Simulation summary

Formula & Symmetry & Functional & Smallest cell that fits 4H-SiC(0001) within 2% [Å²] & Strain at the best simple match to 4H-SiC(0001) [%] \\
\hline
SrYF5 & C2/c & r2SCAN & 139 & 24.2 \\
orthorhombic BT4 (BaTi₄O₉) & Pmmn & r2SCAN & 246 & 18.7 \\